{"compound": "4H-SiC", "space_group": "P63mc, hexagonal", "system": "pair made of gallium on the silicon site and chlorine on the carbon site, 4H polytype, charge +1, spin 1/2, on the hexagonal site of C and the hexagonal site of Si, about Cs symmetry, nucleus: Si with 3 C at 1.83 Å, 1 Cl at 2.47 Å and 3 Si at 2.62 to 2.63 Å, with the most spin", "method": "DD-PBE0 on HSE06 geometries", "remark": "the isotropic part lacks core polarization", "isotropic ²⁹Si hyperfine coupling a [MHz]": -102, "axial ²⁹Si hyperfine coupling b (A∥ = a + 2b) [MHz]": -43.9}